Simulation summary

[HSE03] ordered CsPbCl1.5Br1.5 [P4mm] (remark: doubtful: it includes the strain energy of another functional's geometry): energy relative to the P-4m2 ordering = -0.608 meV/atom